Task: estimate the LAK ΔSCF on r²SCAN geometries result for an O atom (neighbours Ga at 1.82 Å (which has 4 O), Zn at 1.97 Å (4 O), In at 2.11 Å (5 O)) in amorphous phase of In-Ga-Zn-O with 3:1:1 cation stoichiometry (quenched sample no. 7, free of defects) (remark: not checked against measurements; a learned potential made the glass).
Answer: O 1s XPS binding energy shift vs. the mean over O atoms in the defect-free film 0.20 eV

Q: What does HSE06 ΔSCF on r²SCAN geometries give for an O atom (neighbours Zn at 1.89 Å (which has 3 O), In at 2.05 Å (5 O), In at 2.13 Å (5 O); H at 2.23 Å; 1.83 Å from the defect) at an O vacancy with one H 3.5 Å away (charge -1; as H on metal; the missing O was bonded to 1 In, 1 Ga and 1 Zn; the metals nearest to the vacant site are Zn at 1.7 Å, In at 1.9 Å, In at 2.4 Å, Zn at 3.3 Å and In at 3.4 Å) in amorphous phase of In-Ga-Zn-O with 2:1:2 cation stoichiometry (remark: not checked against measurements; a learned potential made the glass; it may ionize in a larger cell; metals trap two of the electrons, and in HSE06 such forms are almost never as stable as charge +1; without the cell's charged background, about 0.2 eV higher per unit of positive charge)?
A: The O 1s XPS binding energy shift vs. the mean over O atoms in the defect-free film is -0.68 eV.